Calculated properties

According to r2SCAN+rVV10 with PBEsol's Born charges and ε∞, rutile-phase TiO2 with 4 substitutional Si on the Ti sublattice per 8-formula-unit supercell (single SQS, relaxed to zero stress, space group Cm, ideal rutile axes a ≤ b, single domain, 0 K, constant strain) (remark: this method missed its lab check; the cell is polar, so this may be a frozen ferroelectric's response; undoped rutile TiO2 comes out much too soft) has a lowest principal static permittivity of 28.9, a middle principal static permittivity of 31.1 and a highest principal static permittivity of 42.4.
According to GGA-PBEsol, the Al vacancy on Al-terminated θ-CuAl2(001) (ideal cut, lowest-energy termination) (remark: not checked against measurements) has an effective formation energy (against the bulk, stoichiometric crystal at 300 °C) of 0.73 eV.
At the CCSD(T)//ωB97X-D3(BJ) level, the gas-phase dipolar dissociation e⁻ + FeF(CO)2 → FeF(CO)⁻ + CO⁺ + e⁻ (remark: not checked against measurements; a ground state's spin is unsure; spin-contaminated) shows a thermochemical threshold energy at 0 K of 13.19 eV.
According to r²SCAN, a substitutional fluorine impurity (F_O) in amorphous In-Ga-Zn-O of composition In:Ga:Zn = 1:1:2 (site: O, original bond lengths: O–Zn 1.97 and 2.07 Å, O–In 2.13 and 2.29 Å) (remark: a learned potential made the glass; not checked against measurements; one site in one model) has a reaction energy of filling the O vacancy (negative if favourable) (from ½F2, charge 0 when empty and +1 when filled, Fermi level at the conduction band minimum) of -4.79 eV and a reaction energy of filling the O vacancy (negative if favourable) (from ½F2, charge +2 when empty and +1 when filled, Fermi level at the conduction band minimum) of -5.18 eV.
According to PBEsol ΔSCF on r2SCAN+rVV10 geometries, a Ta atom (in Cl4Ta; bonded to 4 Cl, and to 2 Ru of the surface) of the adsorbed product of the step TaCl5 → TaCl4* + Cl* on bare Ru(0001) (coverage 0.99 per nm²) (remark: its lab check passed, but had no case like this; its calibration, in a metal, may not carry over; the product may have lower forms; less sure for a transition metal in a compound) has a core-level Ta 4f7/2 binding energy (from the Fermi level, calibrated to one measured line) of 23.87 eV.
At the RPBE-D3//r2SCAN+rVV10 level, BH3 adsorbed on bare Ge(100), with buckled dimers (p(2×2)) (coverage 0.78 per nm², intact) (remark: the same calculation in r2SCAN+rVV10 missed its lab check) shows an adsorption energy (against half a free B2H6 molecule) of -0.07 eV.
According to r2SCAN+rVV10, the reaction O-H* + (O)2InMe* → (O)3In* + CH4 (later ligand exchange; following O-H* + InMe3 → O-InMe2* + CH4 and then O-H* + O-InMe2* → (O)2InMe* + CH4; the grafted In is bonded to two O of the surface) on amorphous SiO2 with 4.1 OH groups per square nanometer (cell cross-section 1.45 nm² parallel to the surface) (remark: this method missed its lab check on barriers; may be largely strain; one patch of a glass that a learned potential made) has an activation barrier (from the start of the path) of 1.37 eV and an overall barrier (largest rise from any state to a later one, desorption included) of 1.37 eV.
According to ωB97M-V/C-PCM//B3LYP-D4, the aqueous Ge(OH)3-OGe(OH)3 + HCl reaction (Ge–O cleavage, GeO2 cluster model) (associative mechanism, 3 additional explicit waters, preformed etchant complex at 1 mol/L) (remark: this method missed its lab check) has a Gibbs energy of the reactant complex relative to the separated reactants (25 °C) of 13.1 kJ/mol, a Gibbs energy of the first intermediate relative to the separated reactants (adduct, 25 °C) of 20.2 kJ/mol, a Gibbs energy of the second intermediate relative to the separated reactants (adduct, 25 °C) of 6.1 kJ/mol, a Gibbs energy of the third transition state relative to the separated reactants (Ge-O breaks, 25 °C) of 16.2 kJ/mol and a Gibbs energy of the product complex relative to the separated reactants (25 °C) of 7.7 kJ/mol.
According to r2SCAN+rVV10//rev-vdW-DF2, the (111) surface of PtSi (Pnma) (outer planes as cut: Si/Pt/Pt/Si at depths of 0.0/0.8/1.1/1.9 Å, axes: 5.7 × 3.6 × 6.0 Å) (remark: not checked against measurements; the surface reconstructs far from this termination) has a work function of 5.01 eV. Measurements on PtSi (Pnma) find a work function of 4.97 eV.
At the scalar-relativistic Hartree-Fock level, an isolated pair of neutral Lu and Tl atoms (lowest electronic state found, relative to the separate atoms) (remark: not checked against measurements; lacks spin-orbit coupling, which matters here) shows an interaction energy (2 Å apart) of 6.703 eV, an interaction energy (2.2 Å apart) of 2.780 eV, an interaction energy (2.4 Å apart) of 0.733 eV and an interaction energy (2.6 Å apart) of -0.288 eV.
At the r²SCAN level, H_i in a-In-Zn-O (In:Zn = 5:1) (sample #6 (174 atoms), Fermi level at the CBM, relative to ½H2) (remark: a learned potential made the glass; not checked against measurements; the trap may ionise in a larger cell; includes a lasting rearrangement of the glass) shows a formation energy at the most stable site (charge -1, as a hydroxyl beside two trapped electrons) of 0.87 eV.
According to rev-vdW-DF2//r2SCAN+rVV10, the reaction In* + 3 F* + 3 HBr(g) → In vacancy + InBr3(g) + 3 HF(g) at a top In atom (originally bonded to 6 F) on InF3 (01-12) surface (simulation cell with a 1.17 nm² cross-section parallel to the surface) (remark: r2SCAN+rVV10 missed its lab check on which materials etch) has an overall reaction energy per atom removed of 1.90 eV.
At the r2SCAN + T-matrix and Boltzmann transport level, Nb on In's site in zinc-blende InP (F-43m) (neutral, 2 unpaired electrons, 1e20 defects/cm³) (remark: this method missed its lab check; leaves out scattering by the defect's spin or reorientation) shows a mean phonon-defect scattering rate (0.5 THz) of 0.017 ns⁻¹, a mean phonon-defect scattering rate (1 THz) of 0.41 ns⁻¹, a mean phonon-defect scattering rate (1.5 THz) of 4.1 ns⁻¹, a mean phonon-defect scattering rate (2 THz) of 23 ns⁻¹ and a mean phonon-defect scattering rate (3 THz) of 40 ns⁻¹.
According to HSE06-D3(BJ)//r2SCAN+rVV10 with a CCSD(T) cluster correction, the reaction N-H* + BCl3 → N-BCl2* + HCl (first ligand exchange) on Si(100)-(2×1) fully terminated by H–Si–Si–NH2 dimers, all oriented the same way along the row (calculated in a cell of 1.18 square nanometers) (remark: not checked against measurements) has an adsorption energy before reaction (negative if bound) of -1.59 eV, a reaction energy (from the separated reactants to the separated products) of -0.74 eV, a reaction energy (from the separated reactants to the adsorbed products, before desorption) of -1.42 eV and a desorption energy of the gaseous product of 0.68 eV.
According to rev-vdW-DF2, ZrCp(NMe2)3 adsorbed on Ir(111), with a quarter layer of O in fcc hollows (2×2) (adsorbed as the whole molecule, 0.98 per square nanometre) (remark: not checked against measurements) has an adsorption energy (negative if bound) of -2.00 eV.
According to ωB97M-V/C-PCM//B3LYP-D4, the aqueous cleavage of the Si-N bond of Si(OPO(OH)2)(OH)2-NHSiH3 (a cluster model of nitride in phosphoric acid) by F⁻ (3 further explicit waters, etchant at 1 mol/L, associative path) (remark: this method missed its lab check) has a Gibbs energy of the product complex relative to the separated reactants (25 °C) of -71.3 kJ/mol.
According to r2SCAN+rVV10, monoclinic P21/c HfO2 with 6.25% cation-site Sc doping and 1.56% of O sites vacant for charge compensation (in-plane lattice fixed to the polar phase's (111) plane at +1% biaxial strain, most stable orientation of this phase, one Hf30Sc2O63 special quasirandom structure) (remark: not checked against measurements) has a shortest edge of the pseudocubic cell of 4.916 Å, a middle edge of the pseudocubic cell of 5.070 Å and a longest edge of the pseudocubic cell of 5.270 Å.
At the r2SCAN+rVV10 level, the reaction CH3* → CH2* + H* (decomposition of an adsorbed fragment; the group's H moves to a surface Si atom that is two bonds from its site) at two neighbouring top atoms (Si-CH3 and bare Si) on otherwise hydrogen-covered 4H-SiC(0001) (cell cross-section 0.98 nm² parallel to the surface) shows a H-Si distance at the transition state (a bond that the reaction forms) of 1.69 Å, a C-H distance at the transition state (a bond that the reaction breaks) of 1.65 Å and a lower bound on the transition state's imaginary frequency of 1453 cm-1.
At the HSE06+rVV10 on r2SCAN+rVV10 geometries level, one Ag atom on free-standing pristine monolayer 1T-HfS2 (where it lands, in a periodic sheet of 48 atoms) (remark: the spin state depends on the k-mesh) shows a highest filled level relative to the vacuum (on the atom's side) of -4.71 eV and a lowest empty level relative to the vacuum (on the atom's side) of -4.47 eV.
According to HISS, O-vacancy defect near the interface of an amorphous SiO2 film on amorphous InGaZnO4 (model #2) (d = 2.1 Å from interface 2 into a-InGaZnO4, first shell 1 Ga / 2 In / 1 Zn) (remark: one site in one model; not converged with the cell's size; a charge may be bound only by the small cell; a lower structure may be missing; the same calculation in HSE06 missed its lab check) has an effective correlation energy U (charge +1) of -2.02 eV.
According to RPBE//r2SCAN+rVV10, the etch reaction CoCl2(s) + DME(g) → CoCl2(DME)(g) (DME = 1,2-dimethoxyethane) of bulk solid CoCl2 (R-3m) (remark: only r2SCAN+rVV10 has a lab check's verdict) has an overall reaction energy per atom removed of 0.11 eV.
According to HISS + one-dimensional multiphonon theory with HSE06 coupling, the point defect Fe_{i} in beta-silicon nitride (P6_3/m, No. 176) (spin-polarized, total moment 3 μB at charge state +1 and 2 μB at charge state 0) (remark: other routes probably dominate; such values missed their lab check badly, and real capture can be far faster) has a direct multiphonon capture cross-section at 300 K (electron capture at charge +1) of 6.9e-19 cm².
At the optB88-vdW//rev-vdW-DF2 level, the reaction MoCp(CO)2* → Mo(CO)2* + (Cp)* on Mo(110) precovered with 11.4 O per nm² (1.75 nm² of surface per periodic cell) (remark: this method puts whole depositions too far uphill; the layer rearranges into a higher form than its reference, and a lower one may exist; the layer has a lower arrangement that the search missed) shows a reaction energy (each species adsorbed separately) of 1.58 eV.
According to ωB97X-D3(BJ), gaseous SiH3(NCO)⁺ (doublet, cation of: (isocyanato)silane) has a highest Hirshfeld spin population on one H atom of 0.09 and a Hirshfeld spin population on the isocyanato ligand of 0.83.